We ran r2SCAN on HSE06 geometries on the (Mg$_{B}$ + Si$_{B}$) complex in hexagonal BN (at the measured lattice, charge +1, spin 1/2, about C1 symmetry, nucleus: N with 3 B at 1.43 to 1.45 Å, 2.39 Å from the atom with the most spin) (remark: in a test radical the isotropic part was over 25% off the all-electron value) and found that its ¹⁴N isotropic hyperfine coupling constant is 9.41 MHz and its axial part b of the ¹⁴N hyperfine interaction (A∥ = a$_{iso}$ + 2b) is 2.88 MHz.
When interstitial Ir in beta-Si3N4 (P63/m) (charge 0, spin 1/2, about C1 symmetry, nucleus: N with 3 Si at 1.73 to 1.74 Å, 3.18 Å from the atom with the most spin) is calculated with HSE06, the ¹⁴N isotropic hyperfine coupling constant is 1.90 MHz, the axial part b of the ¹⁴N hyperfine interaction (A∥ = a$_{iso}$ + 2b) is 0.61 MHz, the e²Qq/h (¹⁴N) is -2.34 MHz, the asymmetry parameter η is 0.12, the atomic spin population (Voronoi partitioning) is 0.013 electrons and the N$_{s}$↑ − N$_{s}$↓ in the atom's PAW sphere is 0.001 electrons.
When a Sb$_{N}$ center in AlN (charge +1, spin 1/2, about C3v symmetry, nucleus: N with 4 Al at 1.87 to 1.92 Å, 3.29 Å from the atom with the most spin, mean of 3 alike) is calculated with r2SCAN on HSE06 geometries (remark: in a test radical the isotropic part was over 25% off the all-electron value), the ¹⁴N isotropic hyperfine coupling constant is 7.34 MHz and the axial part b of the ¹⁴N hyperfine interaction (A∥ = a$_{iso}$ + 2b) is 2.16 MHz.
We ran PBEsol on HSE06 geometries on a Pt$_{Ga}$ center in GaN (charge +1, spin 1, about Cs symmetry, nucleus: N with 3 Ga at 1.95 to 1.96 Å and 1 Pt at 2.11 Å, 2.11 Å from the atom with the most spin) (remark: the ground state is unsure) and found that its ¹⁴N isotropic hyperfine coupling constant is 14.9 MHz, its axial part b of the ¹⁴N hyperfine interaction (A∥ = a$_{iso}$ + 2b) is 5.73 MHz, its e²Qq/h (¹⁴N) is 1.21 MHz and its atomic spin population (Voronoi partitioning) is 0.308 electrons.
When the (B$_{Si}$ + N$_{O}$) complex in sinoite (Si$_{2}$N$_{2}$O) (charge +1, spin 1/2, about C1 symmetry, nucleus: N with 1 N at 1.53 Å and 3 Si at 1.77 to 1.83 Å, 1.53 Å from the atom with the most spin) is calculated with r2SCAN on HSE06 geometries (remark: in a test radical the isotropic part was over 25% off the all-electron value), the ¹⁴N isotropic hyperfine coupling constant is 2.22 MHz and the axial part b of the ¹⁴N hyperfine interaction (A∥ = a$_{iso}$ + 2b) is 3.65 MHz.